- Cu6Zn2Sn (C2/m, #12): r²SCAN real permittivity ε′ at 633 nm -16, Im(ε) at 633 nm 15
- LaYRh6B4 (Pmmm, #47): r²SCAN interband contribution to ε2 at 3 eV 14, interband contribution to ε2 at 5 eV 9.0
- NiPt (Cmm2, #35): r²SCAN occupation n_3d per Ni atom 8.7, mean energy of the filled nickel 3d states measured from the Fermi level -2.21 eV, occupation n_5d per Pt atom 9.0, mean energy of the filled platinum 5d states measured from the Fermi level -3.72 eV
- YNiBi (P63mc, #186): r²SCAN NN Ni–Bi separation 2.73 Å, NN Y–Ni separation 2.81 Å
- HfZrNi4In2 (P-6m2, #187): r²SCAN real permittivity ε′ at 633 nm 5.4, Im(ε) at 633 nm 11
- Ni8Rh (I4/mmm): r²SCAN DOS at the Fermi level 1.07 per eV per atom
- Sr3Mn2TaO9 (P-3m1, #164): r²SCAN+U occupation n_3d per Mn atom 4.8, band center ε_3d − E_VBM of occupied Mn states -4.58 eV, occupation n_5d per Ta atom 2.4, band center ε_5d − E_VBM of occupied Ta states -5.14 eV, occupation n_2p per O atom 5.1, band center ε_2p − E_VBM of occupied O states -3.51 eV
- C20H8F12N2O8Ru2 (P-1, #2): r²SCAN+rVV10 total magnetic moment per atom 0.00 μB per atom